Within rev-vdW-DF2, the band of the antisymmetric deformation of CH3 bonded to N (the lower in wavenumber of 2 such; 2 modes per cell) at the reacting site before the step NMe2* + H* → HNMe2 (earlier: HNMe2 dissociates at a bond to H) on pristine Mo(110) (simulation cell of 1.1 nm²) (remark: not checked against measurements) is found to have an infrared intensity (per cell, field normal to the surface) of 0.0 km/mol.
Vacancy-mediated migration of Ga in Al (Fm-3m, no. 225) (on the Al sublattice, in a pair with one Al vacancy) was studied in r²SCAN, where its magnetic moment of Ga (at the transition state) equals 0 μB, its relaxation volume (at the transition state) equals 0.3 Å³ and its shortest Ga-Al distance (at the transition state) equals 2.78 Å.
Within r²SCAN molecular dynamics, the Te PKA in Sb2Te3 (tetradymite structure, recoiling atom with 3 Sb bonds, 140-atom supercell, 0 K, at the r2SCAN+rVV10 lattice, PKA moving along [0.93 -1 0.07 0.06], 19° from the nearest bond, trajectory line 1.0 Å from the Sb atom 2.8 Å ahead, single trajectory, PKA energy 18.8 eV) is found to have a kinetic energy of the struck atom (at 886.4 fs) of 0.08 eV.
The reaction Hf* + 4 F* + 4 Hhfac(g) → Hf vacancy + Hf(hfac)4(g) + 4 HF(g) at a top Hf atom (originally bonded to 6 F) on HfF4(-111) surface (cell area 1.78 nm²) was studied in RPBE//r²SCAN+rVV10 (remark: r2SCAN+rVV10 missed its lab check on which materials etch), where its overall reaction energy per atom removed equals 2.47 eV.
Within HSE06+D3(BJ)//r²SCAN+rVV10, a 2-atom rhodium cluster on the α-cristobalite SiO2(101) surface functionalized with 4.9 NH2 groups per nm² (most favorable adsorption geometry found, cluster unreacted with the surface) (remark: the same calculation in r2SCAN+rVV10 missed its lab check; may include a change of the surface itself; an atom lies within the surface; the surface is metastable, as it has a lower form) is found to have a binding energy per atom against isolated adatoms (positive if bound) of 0.40 eV, an energy to detach one atom as an isolated adatom of 0.81 eV and a binding energy per atom against free atoms (positive if bound) of 2.41 eV.
Within HSE06, the La–Ti complex (La_Zr–Ti_Zr) in monoclinic ZrO2 (P21/c, no. 14) (lowest-energy configuration for each charge state) (remark: not checked against measurements) is found to have a lowest principal value of the elastic dipole (positive if it expands the crystal) (charge -1, Fermi level at the valence band top) of 4.5 eV, a middle principal value of the elastic dipole (positive if it expands the crystal) (charge -1, Fermi level at the valence band top) of 10.7 eV and a highest principal value of the elastic dipole (positive if it expands the crystal) (charge -1, Fermi level at the valence band top) of 22.9 eV.
Within RPBE//rev-vdW-DF2, Ni(CO)4 adsorbed on the mixed aluminum/nickel-terminated (110) face of NiAl already covered with 2.1 C2H5 species per square nanometer (A = 0.94 nm²) (remark: the same calculation in rev-vdW-DF2 missed its lab check on clean surfaces; an adsorbed state may be short-lived) is found to have a change in adsorption energy from the clean surface (positive if weaker) of 0.49 eV.
Within r²SCAN on HSE06 geometries, a substitutional Co impurity at the Y site (Co_Y) in cubic Y2O3 (Ia-3, no. 206) (charge -2, spin 1, on the Y site with 6 O at a mean 2.28 Å, about C1 symmetry, nucleus: Y with 6 O at 2.23 to 2.36 Å, 3.27 Å from the atom with the most spin) is found to have a net spin on the atom (in its Voronoi cell) of -0.023 electrons.
Within CCSD(T)//ωB97X-D3(BJ), the gas-phase dissociative electron attachment e⁻ + MnCp(OH) → MnCp + OH⁻ (remark: not checked against measurements) is found to have a thermochemical threshold energy at 0 K of 2.43 eV.
Within LDA on rescaled PBEsol geometries, the square-microfaceted, densely packed step (type A) on the (111) surface, terminated by Ti atoms, of TiN (Fm-3m, no. 225) ((335) vicinal model, 9.5 Å terrace width, non-reconstructed one-layer step, energetically preferred edge termination in PBEsol halfway between the chemical potential limits, 3-coordinate N as its lowest-coordinated atom, nitrogen surplus of 1.3 atoms per edge repeat referenced to crystal and terraces) (remark: the same calculation in r2SCAN+rVV10 missed its lab check; the unreconstructed terrace may be unstable against steps) is found to have a step formation energy per period (chemical potentials midway between the pure elements' limits) of -651 meV, a step formation energy per length (chemical potentials midway between the pure elements' limits) of -220.3 meV/Å, a step formation energy per period (Ti-rich, at pure Ti's chemical potential) of 2253 meV and a step formation energy per period (N-rich, at pure N's chemical potential) of -3556 meV.
The reaction N(surface) + 3/2 Br2(g) → 3 Br(surface) + 1/2 N2(g) on β-Si3N4(10-10) after exchange of 3.0 N/nm² for Br at a Br:N ratio of 3:1, starting from the bare surface (cell area 1.32 nm²) was studied in HSE06//r²SCAN+rVV10 (remark: not checked against measurements; a rebuilt layer, which a real surface needn't reach; this coverage is unstable against its neighbours, or a lower structure was missed), where its mean reaction energy (from zero up to this coverage) equals -4.20 eV.
Within LAK on r²SCAN geometries, an O atom (bonded to 1 Ga and 3 Zn; 3.72 Å from the defect) at an O vacancy holding two H (charge 0; as two H on metals; the missing O was bonded to 1 Ga and 3 Zn; nearest metals Ga at 1.7 Å, Zn at 2.2 Å, Zn at 2.4 Å, Zn at 2.5 Å and Zn at 3.3 Å) in amorphous Ga-Zn oxide (Ga:Zn = 1:2) (remark: such values missed their lab check; a learned potential made the glass; includes a lasting rearrangement of the glass) is found to have a quadrupole coupling C_Q of ¹⁷O of -2.38 MHz.
the reaction AlBrCl2* → AlBrCl* + Cl* on Al-terminated D023-ZrAl3(110) was studied in harmonic transition-state theory on rev-vdW-DF2 (remark: this method missed its lab check on barriers), where its log10 of the forward rate constant in s⁻¹ (200 °C) equals 11.7, its log10 of the forward rate constant in s⁻¹ (300 °C) equals 11.9, its log10 of the forward rate constant in s⁻¹ (400 °C) equals 12.1, its log10 of the backward rate constant in s⁻¹ (300 °C, per site at unit coverages) equals 11.0 and its log10 of the reaction probability per collision from the gas (300 °C) equals 0.0.
The reaction Si-N + HCl → Si-Cl + H-N of one molecule with one Si-N bond in hydrogenated amorphous silicon carbonitride (SiCN:H) with 21% H (modelled as Si46N32C26H28) (at one 1.79 Å bond picked for a low product, with the attacked Si bonded to 1 H and 3 N, and the leaving N to 3 Si at angles of 89° and 120° to the bond) was studied in rev-vdW-DF2 on r²SCAN+rVV10 geometries (remark: the same calculation in r2SCAN+rVV10 missed its lab check on reaction energies; the glass is a bond-switching model; this glass's gap and easiest reactions may be those of defects), where its reaction energy (from the free gas and the empty glass, negative if favourable) equals -1.35 eV.
Within DD-PBE0 on HSE06 geometries, Tc substituting for Ga in zinc-blende gallium monophosphide (F-43m, No. 216) (charge -1, spin 1/2, about C3v symmetry, nucleus: P with 1 Tc at 2.29 Å and 3 Ga at 2.34 to 2.37 Å, 2.29 Å from the atom with the most spin, mean of 3 alike) is found to have a net spin on the atom (in its Voronoi cell) of 0.029 electrons.
the aqueous species Ce(C6H6O7)(H2O)5²⁺ (square antiprismatic, singlet, ligand bound by 1 alcohol O and 2 carboxyl O, protonated at carboxyl O ×2; ligand, in any protonation state: citrate) was studied in ωB97M-V/SMD//B3LYP-D4 with no outer waters, where its intrinsic atomic orbital charge on Ce equals 1.47 e, its intrinsic atomic orbital charge on the citrate ligand equals -0.51 e, its mean intrinsic atomic orbital charge per water ligand equals 0.21 e and its intrinsic atomic orbital charge on the most positive H equals 0.439 e.
the splitting of surface-bound AlH(CH3)2 into adsorbed Al(CH3)2 and one hydrogen adatom on the aluminum-terminated (110) face of Al3Ta precovered with 5.7 iodine atoms per square nanometer (A = 1.4 nm²) was studied in rev-vdW-DF2, where its Al-H distance in the transition state (breaking bond) equals 2.25 Å, its magnitude of the transition state's imaginary frequency (rigid slab) equals 15 cm-1, its net Bader charge on the adsorbate in the transition state equals 0.16 e and its zero-point correction to the forward barrier equals -0.05 eV.
tetragonal (P42/nmc) HfO2 with Al on 3.12% of the cation sites and H on 1.56% of the anion sites (stress-free, one quasi-random Hf31AlO63H cell) was studied in HSE06 on r²SCAN+rVV10 geometries (remark: the same calculation in r2SCAN+rVV10 missed its lab check; the tetragonal cell is distorted, and is tetragonal only on average), where its energy relative to the polar Pca21 phase equals 48.2 meV per formula unit.
Within transition-state theory on r²SCAN+rVV10, Al/1T-ZrS2 monolayer (single adatom) (remark: this method missed its lab check on barriers; may depend on the cell and k-mesh) is found to have a rate per path of hopping in the easiest direction (25 °C) of 7.6e+08 s⁻¹, a rate per path of hopping in the easiest direction (100 °C) of 4.2e+09 s⁻¹, a rate per path of hopping in the easiest direction (250 °C) of 3e+10 s⁻¹ and a rate per path of hopping in the easiest direction (400 °C) of 8.9e+10 s⁻¹.
a NiSi2(110)/Pca2_1-HfO2(001)/NiSi2(110) heterostructure under short-circuit boundary conditions (8 cation planes thick, fluorite-type NiSi2 strained to fit the film, abrupt single-domain model, polarization counted from cubic fluorite, polarized from bottom to top, with one O moved from the film's outermost layer into the electrode at the bottom interface, one per 79 Å², neutral cell, planes counted from the interface that the polarization points away from) was studied in r²SCAN+rVV10 (remark: not checked against measurements), where its density of states at the Fermi level in cation plane 7 equals 0.0021 per eV per cation and its density of states at the Fermi level in cation plane 8 equals 0.062 per eV per cation.
Within PW6B95-D3(BJ)//ωB97X-D3(BJ), the reactant complex of the gas-phase abstraction Ta((CH3)3CN)(N(CH3)2)3 + CH3 → Ta((CH3)3CN)(CH3NCH2)(N(CH3)2)2 + CH4 (spin-1/2 state) (remark: not checked against measurements) is found to have an enthalpy at 298 K relative to the separated reactants of -5.9 kJ/mol.
model-3 Si dangling bond (back-bonds: 2 Si, 1 O) near SiO2 on Si(001) (0.7 Å into the Si from interface 2, total charge +1, reaction: Si-H + H in a bond of the channel → bare Si + H2) was studied in r²SCAN + harmonic transition-state theory (remark: one path at one site in one model; the H2 is bound to the site; only H's modes are counted; no tunnelling; the same calculation in HSE06 missed its lab check), where its kinetic isotope effect on the forward rate, hydrogen over deuterium (at 125 °C) equals 3.4, its kinetic isotope effect on the forward rate, hydrogen over deuterium (at 400 °C) equals 2.1, its kinetic isotope effect on the reverse rate, hydrogen over deuterium (at 125 °C) equals 4.1 and its kinetic isotope effect on the reverse rate, hydrogen over deuterium (at 400 °C) equals 2.6.
Within HSE06, substitutional Ti on the Hf site in the Mo(110)/m-HfO2(010)/Mo(110) metal–insulator–metal stack (site coordinated to 1 Mo and 5 O, 2.6 Å from the electrode's surface plane at interface 1, 9.4×10¹³ cm⁻²) (remark: one site in one model; only its sign was checked against measurements) is found to have a shift of the electron barrier (positive if the effective work function rises) of 0.08 eV.
The reaction Si-O + CH3OH → Si-OCH3 + H-O of one molecule with one Si-O bond in p-OSG (SiCOH) with 2 CH3 per 3 Si (cell composition Si27C18O45H54) (min. found across such bonds) was studied in r²SCAN+rVV10 (remark: barely checked against measurements; the glass is a bond-switching model; probably about 0.2 eV too low, to judge by coupled cluster on molecules), where its transition-state energy (relative to the free gas and the empty glass) equals 0.73 eV.
A Ga atom (bonded to 4 O at 1.85 to 1.95 Å) in amorphous In-Ga-Zn-O (In:Ga:Zn = 2:3:1) (undefected host, quenched structure no. 7) was studied in r²SCAN (remark: such values missed their lab check; a learned potential made the glass), where its quadrupole coupling C_Q of ⁷¹Ga equals -25.4 MHz and its field-gradient asymmetry η equals 0.44.
Within r²SCAN ΔSCF on HSE06 geometries, an N atom (bonded to 3 Al at 1.81 to 1.82 Å; 0.0 Å from the defect's centre; 1.3 Å into the Al0.25Ga0.75N from the interface at the N face (000-1) of Al0.25Ga0.75N) at an N dangling bond (backed by three Al) (charge -1; 1.3 Å into the Al0.25Ga0.75N from the interface at the N face (000-1) of Al0.25Ga0.75N) in a stack of Al2O3 on Al0.25Ga0.75N(0001) (remark: atoms' shifts narrowly missed their lab check; one small model of the interface; the glass has partly ordered) is found to have a core-level N 1s binding-energy shift (relative to the same atom without the defect) of -2.86 eV.
the reaction TaF5* → TaF4* + F* on Si-terminated TaSi2(10-12) precovered with 17.7 Ta per nm² (1.53 nm² cell) was studied in harmonic transition-state theory on RPBE//rev-vdW-DF2 (remark: an adsorbed state may be short-lived; the layer has a lower arrangement that the search missed; the surface itself rearranges; a lower path, on which other bonds change too, may exist; may be too fast, as any rise to the separated fragments isn't counted), where its log10 of the forward rate constant in s⁻¹ (200 °C) equals 1.6, its log10 of the forward rate constant in s⁻¹ (300 °C) equals 3.5 and its log10 of the forward rate constant in s⁻¹ (400 °C) equals 4.9.
Within HSE06 on r²SCAN+rVV10 geometries, a 6-layer stack of WS2 in AbA BcB AbA BcB CaC AbA stacking (sites lettered from the bottom, anions in capitals) (remark: not checked against measurements) is found to have a theoretical band gap of 1.65 eV.
Within harmonic transition-state theory on rev-vdW-DF2, the reaction Sc(Me-amd)Cp2* → Sc(cyclo[CCHCHCHCH])(Me-amd)(Cp)* + H* on Al/Sc-terminated Al3Sc(111) precovered with 15.3 Al per nm² (2.03 nm² cell, Me-amd: N,N'-dimethylacetamidinate) (remark: this method missed its lab check on clean surfaces' barriers; the surface itself rearranges; the layer rearranges into a higher form than its reference, and a lower one may exist; the barrier may be too low, as DFT didn't follow the whole path; only an estimate, as no saddle converged; may be too fast, as any rise to the separated fragments isn't counted) is found to have a log10 of the forward rate constant in s⁻¹ (200 °C) of 5.1, a log10 of the forward rate constant in s⁻¹ (300 °C) of 6.1, a log10 of the forward rate constant in s⁻¹ (400 °C) of 6.9 and a log10 of the reaction probability per collision from the gas (300 °C) of -4.2.
Within B3LYP-D4/C-PCM with no outer waters, the aqueous species Zr(C2H5O2)(OH)(H2O)5²⁺ (distorted capped octahedral, singlet, ligand bound by 1 alcohol O, protonated at alcohol O; ligand, in any protonation state: ethylene glycol) is found to have a bond length from Zr to the ligand's alcohol O of 1.934 Å, a bond length from Zr to hydroxide of 1.990 Å, a shortest bond length from Zr to water of 2.307 Å and a longest bond length from Zr to water of 2.464 Å.
A C atom (in C8H13Pt; bonded to H and 2 C, and to 2 W of the surface; one of 2 alike) of reacted Pt(MeCp)Me3 (split into C8H13Pt (on W) and CH3 (on W)) on bare W(110) (coverage 0.88 per nm²) was studied in RPBE ΔSCF on r²SCAN+rVV10 geometries (remark: not checked against measurements; other products may be lower), where its core-level C 1s binding-energy shift (relative to C bonded to H, 2 C and Pt in gaseous Pt(MeCp)Me3, a mean over 4 such atoms, after adding the adsorbate-free surface's work function) equals -1.01 eV.
Within r²SCAN, Os_i diffusion in Ni3Si (Pm-3m, no. 221) is found to have a Bader charge of Os (at the transition state) of -1.17 e, a magnetic moment of Os (at the transition state) of 0 μB, a relaxation volume (at the transition state) of 27.8 Å³, a shortest Os-Ni distance (at the transition state) of 2.21 Å and a shortest Os-Si distance (at the transition state) of 2.26 Å.